Calculations on a Ca substitutional on Sn in tetragonal rutile SnO$_2$ (charge -1, spin 1/2, about Cs symmetry, nucleus: Sn with 6 O at 1.96 to 2.14 Å, 2.14 Å from the atom with the most spin) with HSE (remark: the isotropic part lacks core polarization) yield a Fermi contact term of the ¹¹⁹Sn hyperfine interaction of 111 MHz and a ¹¹⁹Sn dipolar hyperfine coupling T (A∥ = a$_{iso}$ + 2T) of 5.63 MHz.